Calculated properties

1. surface reaction SiH₄_ad → SiH₃_ad + H_ad on Si-terminated NiSi₂(111) in the presence of 15.6 coadsorbed Ni per nm², cell cross-section 1.15 nm^2: harmonic transition-state theory on rev-vdW-DF2 (remark: this method missed its lab check on clean surfaces' barriers) decadic logarithm of the forward rate coefficient in s⁻¹ at 200 °C 11.5, decadic logarithm of the forward rate coefficient in s⁻¹ at 300 °C 11.7, decadic logarithm of the forward rate coefficient in s⁻¹ at 400 °C 11.8, common logarithm of the rate constant of the back reaction in s⁻¹ per site, at 300 °C and unit coverages 11.1, log10 of the reactive sticking probability at 300 °C 0.0
2. 3C-SiC:S (F-43m, 1.56% of Si sites, [S] = 7.6×10²⁰ cm⁻³), periodic doping, neutral charge state, lattice vectors held at pristine r2SCAN values, -43m symmetry at the dopant, SOC off: LAK on r2SCAN geometries (remark: not checked against measurements; another form is close in energy, and other methods may prefer it) Fermi energy measured from the bottom of the conduction band 0.555 eV
3. outward diffusion of hydrogen at the Si/Ti-terminated C54-TiSi₂(131) surface, axes a < b < c, 1.4 H atoms/nm², from its most stable site up to 2.15 Å deep to that on the surface, no tunneling: BEEF-vdW + harmonic transition-state theory on rescaled rev-vdW-DF2 geometries and vibrations (remark: not checked against measurements) log₁₀(k/s⁻¹) at 200 °C 11.6, log₁₀(k/s⁻¹) at 300 °C 11.9, log₁₀(k/s⁻¹) at 400 °C 12.1
4. the reaction SiBrCH3* → SiCH3* + Br* on W(110): r2SCAN+rVV10//rev-vdW-DF2 (remark: the same calculation in rev-vdW-DF2 missed its lab check; no saddle, as the path falls straight to the products) Ea along the proposed path (from the adsorbed reactant) 0.11 eV
5. diamond cubic Si, Ni in an interstitial position adjacent to a substitutional N dopant, N↑ − N↓ equivalent to 1 μB at q = 0 and 0 μB at q = -1: HSE06 hybrid DFT (remark: such values missed their lab check) emission linewidth at 0 K for electron capture by the 0 charge state 0.12 eV, PL band width W(0 K) for hole capture by the -1 state 0.11 eV
6. bare Mo(110), F atom (bonded to Ti) of intact adsorbed TiF4, coverage 0.89 per nm²: r2SCAN+rVV10 F–Ti bond length 1.77 Å, vertical distance above the highest heavy atom of the adsorbate-free surface 3.5 Å
7. amorphous 2:1:1 indium-gallium-zinc oxide, In atom (bonded to 4 O and 1 H; to 5 O without the defect; 1.86 Å from the defect) at an O vacancy holding two H (charge 0; as two H on metals; the missing O was bonded to 1 In, 2 Ga and 1 Zn; nearest metals Ga at 1.7 Å, Zn at 1.8 Å, In at 2.2 Å, Ga at 3.1 Å and In at 3.7 Å): r2SCAN meta-GGA (remark: such values missed their lab check, which had only other elements; a learned potential made the glass) quadrupole coupling constant C_Q of ¹¹⁵In 220 MHz, EFG tensor asymmetry 0.28
8. HF/HCl-induced Si–N scission in Si(CH₂SiH₃)(OH)₂-NHSiH₃ (a cluster mimicking SiCN) in aqueous medium, 3 more waters included explicitly, 1 mol dm⁻³ etchant with its components already associated, proceeds associatively: LC-ωPBE-D3(BJ)/SMD//B3LYP-D4 (remark: this method missed its lab check; the change with temperature is unreliable; ωB97M-V's Si-N barriers are far below those from measured etch rates) log10 k (Eyring, per bond, k in s⁻¹, 80 °C, 1 M preassociated etchant) 7.3
9. InGaZnO₄ (#10), Li on the Zn site adjacent to Hf on the In site, Ga and Zn ordered in rows, charge +1, spin 1/2, on the In site with 6 O at a mean 2.19 Å, about C1 symmetry, nucleus: O with 2 Ga at 1.91 to 2.11 Å and 2 Zn at 1.98 to 2.02 Å, 2.67 Å from the atom with the most spin: r2SCAN on HSE06 geometries nuclear quadrupole coupling constant of ¹⁷O -2.17 MHz, Voronoi atomic spin population ρ 0.046 electrons
10. the aqueous cleavage of the Si-O bond of Si(OH)2F-OSiH3 (a cluster model of SiO2) by water, 4 further explicit waters, in pure water, associative path: ωB97M-V/SMD//B3LYP-D4 (remark: this method missed its lab check; in ωB97M-V/SMD it lies below a neighboring minimum, so is no barrier from that side) Gibbs free energy of the second transition state (H transfer) relative to the separated reactants at 25 °C 41.7 kJ/mol
11. α-AlF3(01-12) with one added AlF3 unit, reaction Al(PEt3)2* + 3 F* → AlF3(PEt3)2(g) at the added Al atom (originally bonded to 5 F), 1.92 nm² cell: HSE06-D3(BJ)//r2SCAN+rVV10 (remark: not checked against measurements; a state may be metastable) etch product desorption energy 3.66 eV
12. Zn–S bond cleavage in Zn(OH)(H₂O)₂-SH (a cluster model of ZnS) by OH⁻ in aqueous solution, 3 additional explicit water molecules, 1 M etchant, hydrolysis: ωB97M-V/C-PCM//B3LYP-D4 (remark: this method missed its lab check; the change with temperature is unreliable; the metal has fewer neighbors than in many solids, so may react far more easily than its film; the metal may hold too few waters; ωB97M-V's barriers on metals are below measured ones) log10 of the per-bond transition state theory rate in s⁻¹ at 80 °C in 1 M etchant 3.1
13. monoclinic ZrO₂, La on the Zr site adjacent to Ga on the Zr site, charge -1, spin 1/2, about C1 symmetry, nucleus: La with 7 O at 2.24 to 2.52 Å, part of the defect, 4.44 Å from the atom with the most spin: DD-PBE0 on HSE06 geometries (remark: this charge is never the stable one; the isotropic part lacks core polarization) isotropic HFCC for lanthanum-139 86.4 MHz, anisotropic ¹³⁹La hyperfine coupling constant b (A∥ = a + 2b) 21.4 MHz
14. monoclinic Ga₂O₃, missing Ga atom adjacent to Mg on the Ga site, Ga sites with 4 O ligands, mean bond length 1.84 Å, and 4 O ligands, mean bond length 1.84 Å, net spin moment 2 μB when the charge is +2 and 1 μB when it is +1: DD-r2SCAN (remark: the same atoms are lower as another defect; such values missed their lab check) emission linewidth at 0 K for electron capture by the +2 charge state 0.61 eV
15. α-cristobalite SiO₂(101) slab bearing 4.9 single silanols (≡Si-OH) per square nanometer of surface, gain peak (mostly the umbrella of CH3 bonded to Al; the lower in wavenumber of 2 such) in the infrared difference spectrum (after less before, reacting groups only, field normal to the surface, 20 cm-1 line width) of the step O-SiMe3* + [AlMe2(OiPr)]2 → O-Al2Me3(OiPr)2* + SiMe4 (earlier: SiMe3(NMe2) binds at O-H and loses NMe2 as HNMe2), supercell cross-section 1.6 nm²: r2SCAN+rVV10 (remark: such values missed their lab check in r2SCAN+rVV10; the product may have lower forms) harmonic frequency ω 1191 cm^-1
16. ZnTe (F-43m), Al on Zn's site next to a vacancy of Te, charge +1, Cs symmetry, local vibrational mode: the highest of 4: r2SCAN meta-GGA (remark: the structure may be metastable in r2SCAN) KE(defect Al)/KE(mode) 0.82, squared amplitude of the normalized mass-weighted eigenvector on a Zn atom 2.60 Å from the defect Al 0.13, angle between ⟨110⟩ and the displacement of the defect Al atom 5 deg
17. zincblende SiGe, P on the Si site adjacent to P on the Ge site, an ordered alloy, charge +1, spin 1/2, about C3v symmetry, nucleus: P with 3 Si at 2.30 Å, part of the defect, 2.68 Å from the atom with the most spin: HSE06 hybrid DFT Voronoi atomic spin population ρ 0.292 electrons, spin-up minus spin-down s occupation in the atom's PAW sphere 0.042 electrons, p-orbital spin population in the atom's PAW sphere 0.146 electrons, d-projected spin magnetization within the atom's PAW sphere 0.003 electrons
18. CHF₂CF₂CF₂⁺ formation from gas-phase CHF₂CF₂CHF₂ (e⁻ + CHF₂CF₂CHF₂ → CHF₂CF₂CF₂⁺ + H + 2e⁻), parent molecule: 1,1,2,2,3,3-hexafluoropropane: CCSD(T)//ωB97X-D3(BJ) thermochemical onset at 0 K 13.28 eV
19. thermal ALD of RuSi with RuH₂(PF₃)₄ as the first precursor and Si₂H₆ as the co-reactant on the Ru/Si-terminated (110) face of CsCl-structured RuSi, doses: 10 Pa for 2 s then 100 Pa for 10 s, with 5 s purges: a mean-field microkinetic model on r2SCAN+rVV10//rev-vdW-DF2 (worse than guessing on published processes) (remark: this model missed its lab check; growth from the precursor alone may be false; unlimited, CVD-like growth from an endless supply of gas, off the film's composition; not yet steady) net Ru GPC at 300 °C 1.3 atoms/nm², net Si GPC at 300 °C 1.9 atoms/nm²
20. the reaction IrCp(CO)2* → Ir(cyclo[CCHCHCHCH])(CO)2* + H* on Ir(100): optB88-vdW//rev-vdW-DF2 (remark: this method puts whole depositions too far uphill; an adsorbate's ring lies on the surface, and has nearly left its metal) ΔE of reaction with adsorbates at infinite separation -0.55 eV
21. surface reaction RuCl₂(CO)₃_ad → RuCl(CO)₃_ad + Cl_ad on Al-terminated RuAl(100) in the presence of 13.0 coadsorbed H per nm², cell cross-section 1.07 nm^2: harmonic transition-state theory on optB88-vdW//rev-vdW-DF2 (remark: the same calculation in rev-vdW-DF2 missed its lab check on clean surfaces' barriers; the layer rearranges into a higher form than its reference, and a lower one may exist; any barrier to entering the layer is left out; may be too fast, as any rise to the separated fragments isn't counted) log10 of the probability of reaction per impinging gas molecule at 300 °C, provided the layer does not block it 0.0
22. clean IrO₂(110), etch step *OH + *OH → *O + H2O(g) (H2O forming from OH and a neighbouring OH; once the site has reacted with 2 HBr), 1.20 nm^2 surface supercell: r2SCAN+rVV10 (remark: a structure isn't fully relaxed; the initial surface may have a lower form) ΔZPE for the step to the separated products -0.20 eV
23. gas-phase ligand-exchange reaction GaF₃ + SiCl₄ → GaClF₂ + SiCl₃F: transition-state theory with Eckart tunneling on r2SCAN-D4//ωB97X-D3(BJ) (remark: not checked against measurements; overstated, as the saddle lies below the reactants) log₁₀ of the second-order rate constant (cm³ molecule⁻¹ s⁻¹) in the infinite-pressure limit at 100 °C -12.3, log₁₀ of the second-order rate constant (cm³ molecule⁻¹ s⁻¹) in the infinite-pressure limit at 200 °C -12.7, log₁₀ of the second-order rate constant (cm³ molecule⁻¹ s⁻¹) in the infinite-pressure limit at 300 °C -13.0, log₁₀ of the second-order rate constant (cm³ molecule⁻¹ s⁻¹) in the infinite-pressure limit at 400 °C -13.1
24. CH₃ on Si-terminated CoSi₂(111) with 1.3 iPr-amd nm⁻² preadsorbed, 1.49 nm² cell, iPr-amd: N,N'-diisopropylacetamidinate: r2SCAN+rVV10//rev-vdW-DF2 (remark: the same calculation in rev-vdW-DF2 missed its lab check on clean surfaces) energy of adsorption (negative = exothermic) -2.20 eV